half-Heusler NiTiGe in F-43m
functional: MACE-MPA-0+D3(BJ) (machine-learned potential)
bulk modulus: 149 GPa

Ru3WSi2 in P4/mmm
functional: HISS
bulk modulus: 336 GPa

Sc5S6 in C2/m
functional: PET-OMat-S (machine-learned potential)
bulk modulus: 80 GPa

Rh4MgSr in F-43m
functional: PET-OMat-S (machine-learned potential)
bulk modulus: 129 GPa

BaCu2Ga5 in Immm
functional: PET-OMat-S (machine-learned potential)
bulk modulus: 56 GPa

SrY4Rh5 in P4/mmm
functional: MACE-MPA-0 (machine-learned potential)
bulk modulus: 91 GPa

AlWTa2 in P4/mmm
functional: DFT-PBEsol
bulk modulus: 207 GPa

In4Cu15 in P4/mmm
functional: PET-MAD-S 1.6 (machine-learned potential)
bulk modulus: 113 GPa

CoRhTi4 in P4/mmm
functional: SevenNet-l3i5 (machine-learned potential)
bulk modulus: 158 GPa

SnAg2S2Se in Cmc21
functional: DFT-PBEsol
bulk modulus: 57 GPa

Co6Ni5 in C2/m
functional: EAM (force field)
bulk modulus: 179 GPa

Zn3BeSeTe3 in Cm
functional: SevenNet-l3i5 (machine-learned potential)
bulk modulus: 47 GPa